Calculated properties

Compound; Symmetry; Case; Method; Remark; Result
CuRh2W; -; (100) surface slab, ~8 Å thick ({110} of the parent tetragonal lattice), outermost Cu replaced by Co; hybrid DFT (HSE06); doubtful; work function 4.8 eV
Ga7InP6As2; No. 8; Al substitutional on Ga (Al_Ga) (site 4 of 7), 14.3% Al-doped; B3LYP; -; "computed largest energy gap near the Fermi level 2.002 eV; computed energy separation between the highest filled and lowest empty states 2.002 eV"
InHg2CuS4; No. 31; Ge substitutional on In (Ge_In), 1 out of 4; DFT (r2SCAN); -; "lattice parameter along the a axis 8.017 Å; lattice constant b 7.045 Å; c 6.627 Å; avg. dopant–NN distance (4 neighbors) 2.396 Å; change in average atomic volume -0.597 %"
Mo3Ta; No. 129; Zr substitutional on Ta (Zr_Ta), 1 out of 8; DFT (r2SCAN); -; "lattice parameter along the a axis 3.182 Å; c 12.84 Å; avg. dopant–NN distance (8 neighbors) 2.822 Å; change in average atomic volume 0.562 %"
AlGa3In3As7; No. 1; neutral vacant As site (Va_As) (site 4 of 7), 28-atom supercell; DFT (r2SCAN); -; "mean radial shift ⟨Δr⟩ of the defect's first neighbours (negative if inward) -0.171 Å; maximum atomic displacement in the host lattice 0.946 Å"
CaBSi(11-20) slab; No. 187; 10.6 Å thick; hybrid DFT (HSE06); -; N(E) within ~0.2 eV of EF 0.303 states/eV per atom
Ir3Cr; No. 194; neutral vacant Cr site (Va_Cr), 24-atom supercell; DFT (r2SCAN); -; "N(E) within ~0.4 eV of EF 0.836 states/eV per atom; near-EF spin polarization 23.72 %; maximum local spin moment 2.112 μ_B"
MgRh3In2; P4/mmm; -; OFR2; -; N(E) within ~0.4 eV of EF 0.294 states/eV per atom
ilmenite-type zinc metasilicate; -; Co substitutional on Zn (Co_Zn), 1 out of 8; BLYP+U; -; "computed largest energy gap near the Fermi level 4.203 eV; computed energy separation between the highest filled and lowest empty states 4.203 eV"
AgSr8(001) slab; No. 139; 4.4 Å thick; DFT (r2SCAN); -; surface energy per unit area 0.4 J/m2
barium silicide (BaSi2); No. 191; -; OFR2; -; N(E) within ~0.4 eV of EF 0.554 states/eV per atom
Ga6IrBa; No. 123; -; r2SCAN+SOC; -; N(E) within ~0.4 eV of EF 0.379 states/eV per atom
BiInCuCo; No. 31; -; PET-OMat-S (machine-learned potential); -; average volume per atom 18 Å³ per atom
potassium aurate(III) (KAuO2); No. 63; neutral vacant K site (Va_K), 48-atom supercell, referenced to the pure elements; SevenNet-l3i5 (machine-learned potential); -; defect formation enthalpy ΔHf 3.2 eV
Al6Sc2Y(10-10) slab; No. 191; 13.4 Å thick; SG4; -; work function 4.3 eV
PdNbTi2; No. 123; -; optB86b-vdW; -; "N(E) within ~0.2 eV of EF 0.879 states/eV per atom; mean Fermi velocity ⟨vF⟩ 3.578 10⁵ m/s"